BaPdAgSb2 in P4/nmm by r²SCAN+rVV10 -> V/N 25 Å³ per atom
Ca2LaRh intermetallic in Cmcm, No. 63 by r²SCAN -> imaginary part of the dielectric constant due to interband transitions at 3 eV 7.9, imaginary part of the dielectric constant due to interband transitions at 5 eV 4.2